Computed values

Formula	Symmetry	System	Functional	Result
Mg3HgCd2Sb12	C2	-	r²SCAN+rVV10	D<sub>calc</sub> 5.82 g/cm³; decomposition energy (negative if stable) 44 meV atom⁻¹; E<sub>coh</sub> per atom 2.47 eV atom⁻¹
AuGaSe<sub>2</sub>	Ibam	temperature: 300	r²SCAN+rVV10	largest eigenvalue of κ<sub>lat</sub> (r2SCAN, phonon BTE, T = 300 K) 6.08 W m-1 K-1; lattice contribution to the thermal conductivity at 300 K (directional average, single isotope per element, r2SCAN + BTE) 4.14 W m-1 K-1; Γ<sub>4ph</sub>/Γ<sub>total</sub> of heat-carrying phonons at 300 K (r2SCAN, BTE) 19.5 %; phonon mean free path at which the normalized cumulative κ<sub>L</sub> reaches 0.5 (BTE with r2SCAN, T = 300 K) 29.0 nm; a-axis lattice thermal conductivity at 300 K (r2SCAN, phonon BTE) 5.06 W m-1 K-1; lattice thermal cond. κ<sub>latt</sub> ∥ b (T = 300 K, r2SCAN, Boltzmann eq.) 1.06 W m-1 K-1
Li<sub>4</sub>Zr<sub>5</sub>N<sub>7</sub>	P-3m1	-	DFT-r2SCAN	atomic volume 11 Å3/atom
LiAgTiO<sub>3</sub>	C2/c	-	DFT-HSE06	optical dielectric constant 5.46; lowest optical phonon frequency at Γ -236 cm^-1; ω<sub>max</sub>(Γ) with LO–TO splitting 704 cm^-1
Ca<sub>3</sub>SbO (211)	Pm-3m	-	DFT-r2SCAN	surface formation energy 0.4 J m⁻²
Zn2SiSe4	I-42m	-	Meep, on r²SCAN+rVV10 with the gap of HSE06	metalens zone efficiency at 532 nm 69 %
CuBi	Pmma	-	r²SCAN+rVV10	D<sub>calc</sub> 10.45 g/cm³; decomposition energy (negative if stable) 78 meV atom⁻¹; E<sub>coh</sub> per atom 3.26 eV atom⁻¹; electronic density of states at the Fermi level N(E<sub>F</sub>) 0.29 per eV per atom
ordoñezite (ZnSb<sub>2</sub>O<sub>6</sub>)	-	carriers: electrons, level: amset-hse06, length: 40, thickness: 5, oxide: 1.5, gates: 1, supply: 1, off: -10	DEVSIM, from AMSET on HSE06's bands	NMOS drive current 806 μA/μm
B2 C1 Er1 Fe2	I4/mmm	-	DFT-r2SCAN	D<sub>calc</sub> 7.80 g/cm³; decomposition energy (negative if stable) 61 meV atom⁻¹; electronic density of states at the Fermi level N(E<sub>F</sub>) 0.33 per eV per atom
Mg<sub>3</sub>In<sub>2</sub>GaAs<sub>3</sub>Se<sub>3</sub>	Pmm2	donors: 5, acceptors: 5, bias: 0.3	HSE06 with spin-orbit coupling	calculated difference between the lowest direct and fundamental band gaps (E<sub>dir</sub> − E<sub>g</sub>) 0.00 eV; electron density-of-states effective mass on the n side 0.15 m₀
LaSiN<sub>2</sub>H (010)	Pca2<sub>1</sub>	-	DFT-PBEsol	ionization energy 5.8 eV
ThMnB4	Pbam	(041) surface	DFT-r2SCAN	surface formation energy 2.0 J m⁻²